Crystal & System & Theory & Remark & Energy of molecular adsorption, with negative values meaning bound [eV] \\
\hline
bare W(110) & bis(acetylacetonato)dioxomolybdenum adsorbed on a full inhibitor layer of aniline (bound by aniline → C6H6N* + ½ H2; 2.7 per nm²), 1.48 nm² cell & rev-vdW-DF2//r²SCAN+rVV10 & not checked against measurements & -2.28 \\
a-SiO$_2$ with a surface OH coverage of 4.1 per nm² & dicarbonyl(cyclopentadienyl)(ethyl)ruthenium adsorbed on a full inhibitor layer of acetic acid (bound by AcOH + OH* → C2H3O2* + H2O; 3.4 per nm²), less one molecule per cell,, 1.45 nm² supercell & HSE06-D3(BJ)//r²SCAN+rVV10 & not checked against measurements; one patch of a glass that a learned potential made; the slab has a lower form & -0.74 \\
bare copper(111) & bis(hexafluoroacetylacetonato)copper adsorbed on a full inhibitor layer of aniline (bound by aniline → C6H6N* + ½ H2; 5.4 per nm²), less one molecule per cell,, 1.48 nm² supercell & r²SCAN+rVV10 & not checked against measurements; crowded by its periodic images & -0.96 \\
a-HfO$_2$ with a surface OH coverage of 6.7 per nm² & diethylzinc adsorbed on a full inhibitor layer of butanethiol (bound by BuSH + OH* → C4H9S* + H2O; 3.3 per nm²), less one molecule per cell,, 1.19 nm² supercell & optB88-vdW//r²SCAN+rVV10 & not checked against measurements; one patch of a glass that a learned potential made & -0.79 \\
clean TiN(100) surface & (1,3-cyclohexadiene)(p-cymene)ruthenium adsorbed on a full inhibitor layer of aniline (bound by aniline → C6H6N* + ½ H2; 4.5 per nm²), less one molecule per cell,, 1.78 nm² supercell & rev-vdW-DF2//r²SCAN+rVV10 & not checked against measurements; its electronic state is in doubt & -0.82 \\
bare ruthenium(0001) & tricarbonyl(trimethylenemethane)ruthenium adsorbed on a full inhibitor layer of butyl(dimethylamino)dimethylsilane (bound by SiMe2(nBu)(NMe2) → SiC8H20N* + ½ H2; 1.9 per nm²), 1.57 nm² supercell & optB88-vdW//r²SCAN+rVV10 & not checked against measurements; it binds more strongly between the inhibitors & -0.64 \\